According to PBE, TaVN2 (space group P-6, #174) ((0001) plane strained biaxially by +1%) has an a-axis lattice constant of 5.141 Å, a lattice constant c of 5.661 Å, a density of 9.993 g/cm³, a ⟨dNN⟩ of 2.006 Å, a shortest V nearest-neighbour distance of 1.936 Å and a distance from V to its farthest first-shell neighbor of 2.126 Å.

According to PBEsol, RuCo5 (space group C2/m, #12) ((100) plane strained biaxially by -2%) has an a-axis lattice constant of 13.00 Å, a unit-cell parameter b of 2.443 Å, a lattice constant c of 4.237 Å, a density of 10.34 g/cm³, a ⟨dNN⟩ of 2.426 Å and a shortest Co nearest-neighbour distance of 2.413 Å.